Simulation summary

CaScB4 in P6/mmm by BEEF-vdW => formation energy -0.50 eV/atom
HfTa2Ru3 in P4/mmm by optB88-vdW (remark: doubtful: it includes the strain energy of another functional's geometry) => formation energy -0.48 eV/atom
HfPtSe2Te2 in Pm by LDA => formation energy -0.67 eV/atom
Ti4Ni3 in P6/mmm by r2SCAN => formation energy -0.33 eV/atom
GeBiF5 in C2/c by LDA (remark: doubtful: it includes the strain energy of another functional's geometry) => formation energy -2.37 eV/atom
VZrS3Te in P3m1 by HSE06+D3(BJ) => formation energy -1.34 eV/atom
Ag2Zn2In2Se3S3 in P1 by SevenNet-0+D3(BJ) (machine-learned potential) => formation energy -0.52 eV/atom
Au3In4 in R-3m by PBEsol => formation energy -0.16 eV/atom